{"formula": "Ba₃As₂O₈", "sg": "R3̄m", "case": "on the lattice of Ba3V2O8", "xc": "r²SCAN", "mean distance to the nearest neighbour [Å]": 1.915}
{"formula": "Pt2Mo-type Ni₂Mo", "case": "-4.5% biaxial strain in the (001) plane, other dimensions held", "xc": "r²SCAN", "mean distance to the nearest neighbour [Å]": 2.457, "shortest distance from Mo to its first shell of neighbours [Å]": 2.480, "longest distance from Mo to its first shell of neighbours [Å]": 2.508}
{"formula": "Lu₅N₄", "sg": "R3̄m", "case": "on the lattice of Sc5N4", "xc": "r2SCAN+D3(BJ)", "mean distance to the nearest neighbour [Å]": 2.214, "mean distance from the Lu site to its first shell of neighbours [Å]": 2.251}
{"formula": "Sn₂VS₂Se₄", "sg": "P3m1", "case": "on the lattice of TaSn2S2Se4", "xc": "rVV10", "mean distance to the nearest neighbour [Å]": 2.637, "mean distance from the V site to its 6 nearest neighbours [Å]": 2.543}